Calculated properties

[r²SCAN ΔSCF] amorphous InGaZnO4 of low density (5.24 g/cm³), O atom (neighbours Ga at 1.83 Å (which has 4 O), Zn at 2.03 Å (4 O), Zn at 2.03 Å (4 O), Zn at 2.22 Å (3 O); 2.85 Å from the defect) at interstitial H (charge -1; as H on metal; nearest metals Zn at 1.6 Å, Zn at 2.6 Å, Ga at 2.7 Å, Zn at 3.1 Å and In at 3.1 Å) (remark: not checked against measurements; a learned potential made the glass; usually not the lowest form at this charge; without the cell's charged background, about 0.2 eV higher per unit of positive charge): core-level O 1s binding-energy shift (relative to its element's mean in the defect-free film) = 0.21 eV
[HSE06 ΔSCF] all-amorphous HfO2-on-InGaZnO4 stack, O atom (bonded to 1 Zn at 1.92 Å and 2 In at 2.06 to 2.10 Å; 3.2 Å from the defect's centre; 4.6 Å into the amorphous InGaZnO4 from the interface) at an O vacancy (charge 0; 5.2 Å into the amorphous InGaZnO4 from the interface) in a stack (remark: atoms' shifts narrowly missed their lab check; one small model of the interface): core-level O 1s binding-energy shift (relative to the same atom without the defect) = -0.32 eV
[PBEsol ΔSCF on r²SCAN geometries] alpha-quartz SiO2, F at an interstitial site adjacent to Si-site Hf (F_i–Hf_Si), charge -1, atom: O with 1 Si at 1.58 Å and 1 Hf at 1.97 Å, 2.0 Å from the defect (remark: such values missed their lab check): core-level O 1s binding-energy shift (relative to the perfect crystal) = -2.46 eV
[LAK ΔSCF on r²SCAN geometries] In-Ga-Zn oxide (amorphous, 2:1:1 metal atomic ratio), O atom (of a hydroxyl; neighbours Ga at 2.06 Å (which has 5 O), In at 2.12 Å (5 O), Zn at 2.21 Å (4 O); H at 0.980 Å; 0.98 Å from the defect) at interstitial H (charge -1; as a hydroxyl; nearest metals In at 2.5 Å, Zn at 2.6 Å, Ga at 2.6 Å, In at 2.6 Å and In at 3.0 Å) (remark: a learned potential made the glass; it may ionize in a larger cell; metals trap two of the electrons, and in HSE06 such forms are almost never as stable as charge +1; includes a lasting rearrangement of the glass; without the cell's charged background, about 0.2 eV higher per unit of positive charge): core-level O 1s binding-energy shift (relative to its element's mean in the defect-free film) = 1.37 eV